O5 Pa1 V1 (space group Pnma)
functional: r2SCAN
electronic part of the relative permittivity at the r²SCAN level: 3.86

α-dimagnesium diphosphate
functional: r2SCAN
electronic part of the relative permittivity at the r²SCAN level: 2.59

Li1 N3 Zr2 (space group C2/c)
functional: r2SCAN
electronic part of the relative permittivity at the r²SCAN level: 8.93

Be1 C3 Ca1 Si2 (space group P63/mmc)
functional: r2SCAN
electronic part of the relative permittivity at the r²SCAN level: 7.86

Ca3 N6 Si2 Sr2 (space group C2/c)
functional: r2SCAN
electronic part of the relative permittivity at the r²SCAN level: 4.80

In1 Rh3 S3 Te2 (space group P212121)
functional: r2SCAN
electronic part of the relative permittivity at the r²SCAN level: 23.42

Ca8PtGe15O40 (space group Cm)
functional: r2SCAN
electronic part of the relative permittivity at the r²SCAN level: 3.84

Al9 Ba1 Cs1 Mg7 N16 Sr2 (space group P1)
functional: r2SCAN
electronic part of the relative permittivity at the r²SCAN level: 4.93

F4 Hg1 Na2 (space group Fd-3m)
functional: r2SCAN
electronic part of the relative permittivity at the r²SCAN level: 2.24

Al1 Sb1 Se2 Zn2 (space group Imm2)
functional: r2SCAN
electronic part of the relative permittivity at the r²SCAN level: 7.70

Ca2 Ge1 S4 Sr1 (space group P3m1)
functional: r2SCAN
electronic part of the relative permittivity at the r²SCAN level: 5.74

Y2ZnF8 (space group I-4)
functional: r2SCAN
electronic part of the relative permittivity at the r²SCAN level: 2.27

Cl1 Lu1 Se1 (space group Pmmn)
functional: r2SCAN
electronic part of the relative permittivity at the r²SCAN level: 4.58

Al2 Ge1 Te1 (space group I-42d)
functional: r2SCAN
electronic part of the relative permittivity at the r²SCAN level: 10.04

CaPo (space group Fm-3m)
functional: r2SCAN
electronic part of the relative permittivity at the r²SCAN level: 6.80

Al1 In1 N4 Sn1 Zn1 (space group Pc)
functional: r2SCAN
electronic part of the relative permittivity at the r²SCAN level: 6.09